formula & theory & longest C-C bond length in the adsorbate [angstrom] \\
\hline
cyclo[CH(CH$_{3}$)CH$_{2}$CH$_{2}$CH$_{2}$CH$_{2}$] adsorbed on Al-terminated D0₂₃-ZrAl$_{3}$(110) & rev-vdW-DF2 & 1.55 \\